Computed values

SiC (space group P6₃mc, No. 186), hydrogen interstitial at the 90-degree C-core basal-plane Shockley partial, 4H polytype, Burgers vector 1/3⟨1-100⟩, line along ⟨11-20⟩, glide plane (0001), core structure: glide set, with the double-period reconstruction, one defect per 12.3 Å of line / DFT (r2SCAN) (remark: this method missed its lab check in Si) / dislocation binding energy for a Fermi level 0.48 eV above the valence band maximum, positive if attractive: 1.32 eV / dislocation binding energy for a Fermi level 2.4 eV above the valence band maximum, positive if attractive: 1.82 eV
Ir (space group Fm3̄m, No. 225), Cu_Ir at the 1/2⟨110⟩ edge dislocation, Burgers vector b = 1/2⟨110⟩, ξ = ⟨112⟩, glide on (111), linear defect density of 1 per 9.4 Å / r²SCAN on PBEsol geometries (remark: this method missed its lab check in other metals) / dislocation binding energy Eb (Eb > 0 means attraction): 0.61 eV
Mo (space group Im3̄m, No. 229), nitrogen interstitial at a screw dislocation with Burgers vector b = 1/2⟨111⟩, 1/2⟨111⟩ dislocation, line along ⟨111⟩, one defect every 8.1 Å along the dislocation / RPBE on PBEsol geometries (remark: the same calculation in r2SCAN missed its lab check in other metals) / dislocation binding energy Eb (Eb > 0 means attraction): 1.34 eV
Ni (space group Fm3̄m, No. 225), Mg_Ni at the 1/2⟨110⟩ edge dislocation, Burgers vector b = 1/2⟨110⟩, ξ = ⟨112⟩, glide on (111), linear defect density of 1 per 8.7 Å / RPBE (remark: the same calculation in r2SCAN missed its lab check) / dislocation binding energy Eb (Eb > 0 means attraction): 0.43 eV
Si (space group Fd3̄m, No. 227), Zn interstitial at the 90° Shockley partial dislocation, Burgers vector 1/6⟨112⟩, line along ⟨110⟩, glide plane (111), core structure: glide set, with the double-period reconstruction, one defect per 15.4 Å of line / DFT (r2SCAN) (remark: this method missed its lab check) / dislocation binding energy for a Fermi level 0.07 eV above the valence band maximum, positive if attractive: 0.75 eV / dislocation binding energy for a Fermi level 0.59 eV above the valence band maximum, positive if attractive: 1.08 eV
Ge (space group Fd3̄m, No. 227), Si dopant on the Ge lattice site at the Shockley partial with 30° between its line and Burgers vector, Burgers vector 1/6⟨112⟩, line along ⟨110⟩, glide plane (111), core structure: glide set, with its core atoms paired along the line, one defect per 16.1 Å of line / DFT (r2SCAN) (remark: this method missed its lab check in Si) / Eb to the dislocation (q = 0, Eb > 0 attractive): 0.05 eV
GaP (space group F-43m), Ge on P's site at the perfect screw dislocation, Burgers vector 1/2⟨110⟩, line along ⟨110⟩, core structure: glide set, reconstructed with a double period, one defect per 15.4 Å of line / DFT (r2SCAN) (remark: this method missed its lab check in Si) / Eb to the dislocation (q = -1, Eb > 0 attractive): 0.70 eV / Eb to the dislocation (q = +1, Eb > 0 attractive): 1.45 eV / Eb to the dislocation (q = 0, Eb > 0 attractive): 0.85 eV
Rh (space group Fm3̄m, No. 225), Rh-site Au impurity at the 60° dislocation (b = 1/2⟨110⟩), Burgers vector b = 1/2⟨110⟩, ξ = ⟨110⟩, glide on (111), linear defect density of 1 per 8.0 Å / DFT (PBEsol) (remark: the same calculation in r2SCAN missed its lab check in other metals) / dislocation binding energy Eb (Eb > 0 means attraction): 0.45 eV